Ga2Zn4Sr3 (space group C2/m) | DFT-r2SCAN | rigidity modulus 21.8 GPa | Young's modulus 55.4 GPa | transverse contraction ratio 0.27 | ρ 4.92 g/cm3 | modulus of hydrostatic compression 35.8 GPa | A^U 2.2
MgSrBaP2 (space group Cmc21) | r2SCAN+rVV10 | rigidity modulus 25.4 GPa | Young's modulus 63.4 GPa | transverse contraction ratio 0.25 | ρ 3.66 g/cm3 | modulus of hydrostatic compression 40.7 GPa | A^U 0.61
MoW2Si6 (space group C222) | DFT-r2SCAN | rigidity modulus 166 GPa | Young's modulus 403 GPa | transverse contraction ratio 0.21 | ρ 8.75 g/cm3 | modulus of hydrostatic compression 233 GPa | A^U 0.07
AuBi2 (space group Pa-3) | r2SCAN+rVV10 | rigidity modulus 19.6 GPa | Young's modulus 54.1 GPa | transverse contraction ratio 0.38 | ρ 12.3 g/cm3 | modulus of hydrostatic compression 74.6 GPa | A^U 0.22
Dy2O3 (dysprosia) (space group P-3m1) | DFT-r2SCAN | rigidity modulus 54.6 GPa | Young's modulus 147 GPa | transverse contraction ratio 0.34 | ρ 9.21 g/cm3 | modulus of hydrostatic compression 152 GPa | A^U 4.8; vs measured: Dy2O3 (Ia-3): shear modulus 65 GPa (ceramic, 298 K, extrapolated to zero porosity), Young's modulus 160 GPa (ceramic), Poisson's ratio 0.313 (293 K), density 8300 kg/m³; Dy2O3 (Mn2O3 type, Ia-3): bulk modulus 150.62 GPa (polycrystal, 298 K, adiabatic, resonance)
alpha-cristobalite GeO2 (space group P41212) | DFT-r2SCAN | rigidity modulus 25.7 GPa | Young's modulus 54.3 GPa | transverse contraction ratio 0.06 | ρ 3.94 g/cm3 | modulus of hydrostatic compression 20.5 GPa | A^U 1.6; vs measured: GeO2 (amorphous): shear modulus 18 GPa, Poisson's ratio 0.209 (298 K); GeO2 (amorphous, vitreous): Young's modulus 45 GPa (77 K); GeO2 (phase not stated): density 4.228 g/cm³ (298 K); GeO2 (tetragonal, P42/mnm): bulk modulus 259 GPa
Ir3RhSr2 (space group R-3m) | DFT-r2SCAN | rigidity modulus 57.1 GPa | Young's modulus 152 GPa | transverse contraction ratio 0.33 | ρ 12.4 g/cm3 | modulus of hydrostatic compression 148 GPa | A^U 0.10
Al11RhLa (space group C2/m) | DFT-r2SCAN | rigidity modulus 48.1 GPa | Young's modulus 123 GPa | transverse contraction ratio 0.28 | ρ 4.01 g/cm3 | modulus of hydrostatic compression 92.6 GPa | A^U 0.54
C8H4N2O2 (space group P21/c) | r2SCAN+rVV10 | rigidity modulus 8.4 GPa | Young's modulus 21.6 GPa | transverse contraction ratio 0.29 | ρ 1.71 g/cm3 | modulus of hydrostatic compression 15.1 GPa | A^U 1.8
Pt4RhW (space group Pmmm) | DFT-r2SCAN | rigidity modulus 125 GPa | Young's modulus 326 GPa | transverse contraction ratio 0.31 | ρ 19.6 g/cm3 | modulus of hydrostatic compression 286 GPa | A^U 0.37
IrCo2Y2B6 (space group Cmmm) | DFT-r2SCAN | rigidity modulus 148 GPa | Young's modulus 361 GPa | transverse contraction ratio 0.22 | ρ 7.72 g/cm3 | modulus of hydrostatic compression 217 GPa | A^U 0.04
Ga3IrSc2 (space group P63/mmc) | DFT-r2SCAN | rigidity modulus 90.9 GPa | Young's modulus 222 GPa | transverse contraction ratio 0.22 | ρ 8.20 g/cm3 | modulus of hydrostatic compression 132 GPa | A^U 0.20
Heusler YAu2In (space group Fm-3m) | DFT-r2SCAN | rigidity modulus 22.5 GPa | Young's modulus 62.9 GPa | transverse contraction ratio 0.40 | ρ 11.8 g/cm3 | modulus of hydrostatic compression 101 GPa | A^U 1.1
La7RhPt4 (space group Cm) | DFT-r2SCAN | rigidity modulus 15.7 GPa | Young's modulus 43.2 GPa | transverse contraction ratio 0.38 | ρ 8.76 g/cm3 | modulus of hydrostatic compression 57.4 GPa | A^U 1.6
VTa4Si3 (space group I4/mcm) | DFT-r2SCAN | rigidity modulus 126 GPa | Young's modulus 318 GPa | transverse contraction ratio 0.26 | ρ 11.8 g/cm3 | modulus of hydrostatic compression 224 GPa | A^U 0.18
GaInPd2Sr (space group P4/nmm) | DFT-r2SCAN | rigidity modulus 21.6 GPa | Young's modulus 59.5 GPa | transverse contraction ratio 0.38 | ρ 7.51 g/cm3 | modulus of hydrostatic compression 81.7 GPa | A^U 0.41
Rh2NiCo (space group I-4m2) | DFT-r2SCAN | rigidity modulus 93.2 GPa | Young's modulus 246 GPa | transverse contraction ratio 0.32 | ρ 10.6 g/cm3 | modulus of hydrostatic compression 227 GPa | A^U 1.1
CuCaGe2O6 (space group P21/c) | DFT-r2SCAN | rigidity modulus 48.9 GPa | Young's modulus 128 GPa | transverse contraction ratio 0.31 | ρ 4.88 g/cm3 | modulus of hydrostatic compression 107 GPa | A^U 1.1
NdIr4B4 (space group P42/n) | DFT-r2SCAN | rigidity modulus 86.9 GPa | Young's modulus 233 GPa | transverse contraction ratio 0.34 | ρ 13.6 g/cm3 | modulus of hydrostatic compression 245 GPa | A^U 0.31
C30H34Co2N4O8 (space group P-1) | r2SCAN+rVV10 | rigidity modulus 7.4 GPa | Young's modulus 19.5 GPa | transverse contraction ratio 0.32 | ρ 1.68 g/cm3 | modulus of hydrostatic compression 16.3 GPa | A^U 1.8
FeSb2Se4 (space group C2/m) | r2SCAN+rVV10 | rigidity modulus 11.4 GPa | Young's modulus 30.5 GPa | transverse contraction ratio 0.33 | ρ 5.76 g/cm3 | modulus of hydrostatic compression 26.9 GPa | A^U 17
inverse spinel nickel manganite (space group Imma) | r2SCAN+U | rigidity modulus 56.9 GPa | Young's modulus 154 GPa | transverse contraction ratio 0.35 | ρ 5.21 g/cm3 | modulus of hydrostatic compression 175 GPa | A^U 0.91; vs measured: NiMn2O4 (Fd-3m): bulk modulus 206 GPa
LaFeGa3 (space group Pm-3m) | DFT-r2SCAN | rigidity modulus 48.2 GPa | Young's modulus 120 GPa | transverse contraction ratio 0.24 | ρ 6.81 g/cm3 | modulus of hydrostatic compression 77.6 GPa | A^U 2.1
ordered Sr0.5Ca0.5Ge2 (space group Immm) | DFT-r2SCAN | rigidity modulus 24.4 GPa | Young's modulus 62.7 GPa | transverse contraction ratio 0.28 | ρ 4.71 g/cm3 | modulus of hydrostatic compression 47.1 GPa | A^U 0.93
Sr3ZnTa2O9 (strontium zinc tantalate) (space group P-3m1) | DFT-r2SCAN | rigidity modulus 71.4 GPa | Young's modulus 187 GPa | transverse contraction ratio 0.31 | ρ 7.13 g/cm3 | modulus of hydrostatic compression 162 GPa | A^U 0.33
AlCu4 (space group I4/m) | DFT-r2SCAN | rigidity modulus 49.2 GPa | Young's modulus 133 GPa | transverse contraction ratio 0.36 | ρ 7.83 g/cm3 | modulus of hydrostatic compression 154 GPa | A^U 4.9
C7H17NaO10 (space group P21) | r2SCAN+rVV10 | rigidity modulus 10.0 GPa | Young's modulus 26.4 GPa | transverse contraction ratio 0.32 | ρ 1.69 g/cm3 | modulus of hydrostatic compression 23.9 GPa | A^U 2.8
Zn5PtSc6 (space group Cmmm) | DFT-r2SCAN | rigidity modulus 50.9 GPa | Young's modulus 129 GPa | transverse contraction ratio 0.26 | ρ 6.00 g/cm3 | modulus of hydrostatic compression 91.2 GPa | A^U 1.1
Ca2Rh3Ir3B4 (space group P2/m) | DFT-r2SCAN | rigidity modulus 125 GPa | Young's modulus 317 GPa | transverse contraction ratio 0.26 | ρ 10.6 g/cm3 | modulus of hydrostatic compression 224 GPa | A^U 0.10
InAu2Tb2 (space group P4/mbm) | DFT-r2SCAN | rigidity modulus 33.5 GPa | Young's modulus 89.4 GPa | transverse contraction ratio 0.33 | ρ 11.7 g/cm3 | modulus of hydrostatic compression 90.1 GPa | A^U 0.45
Be4B (tetraberyllium boride) (space group P4/nmm) | DFT-r2SCAN | rigidity modulus 160 GPa | Young's modulus 348 GPa | transverse contraction ratio 0.09 | ρ 1.98 g/cm3 | modulus of hydrostatic compression 141 GPa | A^U 0.21; vs measured: shear modulus 135 GPa (ceramic, contains BeO and BeB2 impurities and some porosity), Poisson's ratio 0.094 (ceramic, 1.5% voids), density 1.94 g/cm³ (tetragonal, theoretical density), bulk modulus 123 GPa (298 K, adiabatic)
LaCoNiSi2 (space group I-4m2) | DFT-r2SCAN | rigidity modulus 81.2 GPa | Young's modulus 199 GPa | transverse contraction ratio 0.23 | ρ 6.37 g/cm3 | modulus of hydrostatic compression 120 GPa | A^U 0.37